When monoclinic InBiSb₂S₆ (Cm) (at a pressure of 2 GPa) is calculated with r²SCAN+D3(BJ), the volume is 23.3 Å³/atom.
When tetragonal NiPdSi (P4₂/mmc) is calculated with GAM, the volume is 14.1 Å³/atom.